With DFT (LDA), we obtain for Sc3In2N5 (space group I4/mmm) an elastic constant C33 of 352.6 GPa, an elastic constant C44 of 137.8 GPa, a Poisson's ratio (Hill average) of 0.238, a longitudinal speed of sound in a polycrystal of 7.879 km/s, a transverse speed of sound in a polycrystal of 4.620 km/s and an elastic Debye temperature of 676.8 K.

Calculations on ZnMoN2 (space group P63/mmc) with DFT-PBEsol yield an elastic constant C33 of 481.4 GPa, an elastic constant C44 of 61.21 GPa, a Poisson's ratio (Hill average) of 0.319, a longitudinal speed of sound in a polycrystal of 7.258 km/s, a transverse speed of sound in a polycrystal of 3.743 km/s and an elastic Debye temperature of 586.3 K.

Calculations on LiNaAl$_{2}$S$_{4}$ (space group No. 82) with DFT-PBEsol yield an elastic constant C33 of 38.33 GPa, an elastic constant C44 of 25.94 GPa, a Poisson's ratio (Hill average) of 0.336, a longitudinal speed of sound in a polycrystal of 5.415 km/s, a transverse speed of sound in a polycrystal of 2.692 km/s and an elastic Debye temperature of 325.4 K.

Calculations on La$_{3}$Sb$_{2}$Se (space group No. 164) with DFT-PBEsol yield an elastic constant C33 of 86.32 GPa, an elastic constant C44 of 54.03 GPa, a Drude plasma energy (mean over directions) of 3.066 eV, a Drude plasma energy (in the basal plane) of 3.252 eV, a Drude plasma energy (along c) of 2.653 eV and a resistivity times mean free path, ρλ (mean over directions) of 29.38 10⁻¹⁶ Ω m².

With DFT-PBEsol, we obtain for NiCo$_{2}$Sn$_{2}$ (space group No. 156) an elastic constant C33 of 322.0 GPa, an elastic constant C44 of 57.38 GPa, a Drude plasma energy (mean over directions) of 3.584 eV, a Drude plasma energy (in the basal plane) of 3.970 eV, a Drude plasma energy (along c) of 2.648 eV and a resistivity times mean free path, ρλ (mean over directions) of 11.89 10⁻¹⁶ Ω m².

With Hartree-Fock, we obtain for Ga$_{2}$Al$_{5}$As$_{2}$Sb$_{5}$ (space group No. 160) an elastic constant C33 of 141.8 GPa, an elastic constant C44 of 40.75 GPa, a Poisson's ratio (Hill average) of 0.214, a Vickers hardness (empirical estimate) of 6.893 GPa, a longitudinal speed of sound in a polycrystal of 5.392 km/s and a transverse speed of sound in a polycrystal of 3.252 km/s.

Calculations on Mg2CdZnO4 (space group P4mm) with BLYP yield an elastic constant C33 of 85.65 GPa, an elastic constant C44 of 56.60 GPa, a Poisson's ratio (Hill average) of 0.325, a longitudinal speed of sound in a polycrystal of 5.442 km/s, a transverse speed of sound in a polycrystal of 2.772 km/s and an elastic Debye temperature of 409.5 K.

With DFT-PBEsol, we obtain for HfW$_{2}$VC$_{4}$ (space group No. 139) an elastic constant C33 of 761.2 GPa, an elastic constant C44 of 153.8 GPa, a Poisson's ratio (Hill average) of 0.249, a longitudinal speed of sound in a polycrystal of 6.838 km/s, a transverse speed of sound in a polycrystal of 3.953 km/s and an elastic Debye temperature of 600.2 K.

With DFT-PBEsol, we obtain for YTi$_{2}$Ru$_{3}$ (space group No. 123) an elastic constant C33 of 316.5 GPa, an elastic constant C44 of 62.32 GPa, a Poisson's ratio (Hill average) of 0.313, a longitudinal speed of sound in a polycrystal of 5.810 km/s, a transverse speed of sound in a polycrystal of 3.033 km/s and an elastic Debye temperature of 403.9 K.

Calculations on Ti$_{2}$RhAl$_{8}$ (space group No. 123) with DFT-PBEsol yield an elastic constant C33 of 207.5 GPa, an elastic constant C44 of 77.20 GPa, a Poisson's ratio (Hill average) of 0.257, a longitudinal speed of sound in a polycrystal of 7.207 km/s, a transverse speed of sound in a polycrystal of 4.122 km/s and an elastic Debye temperature of 544.1 K.

With DFT-PBEsol, we obtain for BeMgCd$_{2}$Se$_{4}$ (space group No. 111) an elastic constant C33 of 69.85 GPa, an elastic constant C44 of 28.55 GPa, a highest zone-centre vibration of the computed cell of 440.1 cm⁻¹, a Poisson's ratio (Hill average) of 0.337, a longitudinal speed of sound in a polycrystal of 4.135 km/s and a transverse speed of sound in a polycrystal of 2.050 km/s.

With rVV10, we obtain for SnTi$_{2}$Te$_{6}$ (space group No. 162) an elastic constant C33 of 36.48 GPa, an elastic constant C44 of 8.83 GPa and a Poisson's ratio (Hill average) of 0.371.

With optB88-vdW, we obtain for Ag2LiRhH6 (space group P-3m1) an elastic constant C33 of 57.71 GPa, an elastic constant C44 of 2.72 GPa, a highest zone-centre vibration of the computed cell of 1747 cm⁻¹, a Poisson's ratio (Hill average) of 0.408, a longitudinal speed of sound in a polycrystal of 3.207 km/s and a transverse speed of sound in a polycrystal of 1.265 km/s.

With DFT-HSE06, we obtain for LaAgMgGa$_{4}$ (space group No. 123) an elastic constant C33 of 146.7 GPa, an elastic constant C44 of 38.36 GPa, a Poisson's ratio (Hill average) of 0.248, a longitudinal speed of sound in a polycrystal of 4.268 km/s, a transverse speed of sound in a polycrystal of 2.471 km/s and an elastic Debye temperature of 293.9 K.

With DFT-HSE06, we obtain for IrNiPb$_{4}$ (space group No. 123) an elastic constant C33 of 131.5 GPa, an elastic constant C44 of 14.99 GPa, a Poisson's ratio (Hill average) of 0.376, a longitudinal speed of sound in a polycrystal of 2.939 km/s, a transverse speed of sound in a polycrystal of 1.310 km/s and an elastic Debye temperature of 153.6 K.

With DFT-PBEsol, we obtain for NaTaN$_{2}$ (space group No. 166) an elastic constant C33 of 201.8 GPa, an elastic constant C44 of 54.25 GPa, a Poisson's ratio (Hill average) of 0.213, a longitudinal speed of sound in a polycrystal of 5.845 km/s, a transverse speed of sound in a polycrystal of 3.529 km/s and an elastic Debye temperature of 509.8 K.

With DFT-PBEsol, we obtain for VTiSi (space group No. 139) an elastic constant C33 of 324.2 GPa, an elastic constant C44 of 70.64 GPa, a Drude plasma energy (in the basal plane) of 4.051 eV, a resistivity times mean free path, ρλ (mean over directions) of 10.65 10⁻¹⁶ Ω m², a resistivity times mean free path, ρλ (in the basal plane) of 9.198 10⁻¹⁶ Ω m² and a resistivity times mean free path, ρλ (along c) of 15.55 10⁻¹⁶ Ω m².

With DFT-HSE06, we obtain for BaAlCuAs$_{2}$ (space group No. 119) an elastic constant C33 of 106.0 GPa, an elastic constant C44 of 21.57 GPa, a Poisson's ratio (Hill average) of 0.282, a longitudinal speed of sound in a polycrystal of 4.208 km/s, a transverse speed of sound in a polycrystal of 2.317 km/s and an elastic Debye temperature of 273.5 K.

With GFN1-xTB (tight binding), we obtain for WSi$_{5}$C$_{6}$ (space group No. 156) an elastic constant C33 of 416.1 GPa, an elastic constant C44 of 92.81 GPa, a Poisson's ratio (Hill average) of 0.264, a longitudinal speed of sound in a polycrystal of 8.525 km/s, a transverse speed of sound in a polycrystal of 4.831 km/s and an elastic Debye temperature of 704.9 K.

Calculations on TiV$_{2}$RuN$_{4}$ (space group No. 164) with DFT-PBEsol yield an elastic constant C33 of 807.3 GPa, an elastic constant C44 of 189.4 GPa, a Poisson's ratio (Hill average) of 0.248, a longitudinal speed of sound in a polycrystal of 9.217 km/s, a transverse speed of sound in a polycrystal of 5.337 km/s and an elastic Debye temperature of 850.7 K.

With DFT-PBEsol, we obtain for YScAl$_{2}$O$_{6}$ (space group No. 148) an elastic constant C33 of 254.7 GPa, an elastic constant C44 of 65.49 GPa, a highest zone-centre vibration of the computed cell of 680.3 cm⁻¹, an energy of mixing from YSc3O6 and YAl3O6 in the R-3 structure of -1.527 meV/atom, a Poisson's ratio (Hill average) of 0.271 and a longitudinal speed of sound in a polycrystal of 8.335 km/s.

Calculations on La$_{2}$S$_{2}$HF (space group No. 187) with DFT-PBEsol yield an elastic constant C33 of 120.0 GPa, an elastic constant C44 of 53.00 GPa, a highest zone-centre vibration of the computed cell of 1013 cm⁻¹, a Poisson's ratio (Hill average) of 0.261, a longitudinal speed of sound in a polycrystal of 5.389 km/s and a transverse speed of sound in a polycrystal of 3.064 km/s.

With DFT-HSE06, we obtain for Cr4In (space group I4/m) an elastic constant C33 of 429.8 GPa, an elastic constant C44 of 132.2 GPa, a Poisson's ratio (Hill average) of 0.254, a longitudinal speed of sound in a polycrystal of 6.704 km/s, a transverse speed of sound in a polycrystal of 3.849 km/s and an elastic Debye temperature of 542.7 K.

Calculations on WS2O (space group P6/mmm) with DFT (LDA) yield an elastic constant C33 of 447.5 GPa, an elastic constant C44 of 32.77 GPa, a highest zone-centre vibration of the computed cell of 668.8 cm⁻¹, a Poisson's ratio (Hill average) of 0.251, a longitudinal speed of sound in a polycrystal of 6.340 km/s and a transverse speed of sound in a polycrystal of 3.654 km/s.

With DFT-PBEsol, we obtain for RbLiZnSe$_{2}$ (space group No. 119) an elastic constant C33 of 43.86 GPa, an elastic constant C44 of 13.78 GPa, a Poisson's ratio (Hill average) of 0.241, a longitudinal speed of sound in a polycrystal of 3.433 km/s, a transverse speed of sound in a polycrystal of 2.006 km/s and an elastic Debye temperature of 230.8 K.

With DFT-HSE06, we obtain for TiZrGe$_{2}$As$_{2}$ (space group No. 99) an elastic constant C33 of 255.2 GPa, an elastic constant C44 of 65.28 GPa, a Poisson's ratio (Hill average) of 0.223, a longitudinal speed of sound in a polycrystal of 5.845 km/s, a transverse speed of sound in a polycrystal of 3.491 km/s and an elastic Debye temperature of 443.2 K.

Calculations on BaSrPt (space group I4mm) with DFT-HSE06 yield an elastic constant C33 of 37.00 GPa, an elastic constant C44 of 6.76 GPa, a Poisson's ratio (Hill average) of 0.302, a longitudinal speed of sound in a polycrystal of 2.450 km/s, a transverse speed of sound in a polycrystal of 1.305 km/s and an elastic Debye temperature of 130.6 K.

Calculations on B$_{4}$AsBi$_{3}$ (space group No. 121) with DFT-PBEsol yield an elastic constant C33 of 169.2 GPa, an elastic constant C44 of 91.71 GPa, a highest zone-centre vibration of the computed cell of 610.6 cm⁻¹, a Poisson's ratio (Hill average) of 0.183, a longitudinal speed of sound in a polycrystal of 4.805 km/s and a transverse speed of sound in a polycrystal of 2.993 km/s.

Calculations on Ca$_{2}$TeCl$_{2}$ (space group No. 164) with DFT-PBEsol yield an elastic constant C33 of 38.63 GPa, an elastic constant C44 of 30.57 GPa, a Poisson's ratio (Hill average) of 0.317, a longitudinal speed of sound in a polycrystal of 4.222 km/s, a transverse speed of sound in a polycrystal of 2.188 km/s and an elastic Debye temperature of 242.5 K.

With DFT-PBEsol, we obtain for Na$_{5}$Ge$_{2}$ (space group No. 166) an elastic constant C33 of 52.51 GPa, an elastic constant C44 of 5.80 GPa, a Poisson's ratio (Hill average) of 0.286, a longitudinal speed of sound in a polycrystal of 3.574 km/s, a transverse speed of sound in a polycrystal of 1.956 km/s and an elastic Debye temperature of 226.8 K.

Calculations on MgSc$_{2}$HfO$_{6}$ (space group No. 148) with DFT-PBEsol yield an elastic constant C33 of 142.1 GPa, an elastic constant C44 of 42.70 GPa, a Poisson's ratio (Hill average) of 0.253, a longitudinal speed of sound in a polycrystal of 6.395 km/s, a transverse speed of sound in a polycrystal of 3.675 km/s and an elastic Debye temperature of 530.5 K.

Calculations on ScZr2Al (space group P4/mmm) with DFT-PBEsol yield an elastic constant C33 of 136.7 GPa, an elastic constant C44 of 68.71 GPa, a Drude plasma energy (mean over directions) of 3.337 eV, a Drude plasma energy (in the basal plane) of 3.192 eV, a Drude plasma energy (along c) of 3.611 eV and a resistivity times mean free path, ρλ (mean over directions) of 15.34 10⁻¹⁶ Ω m².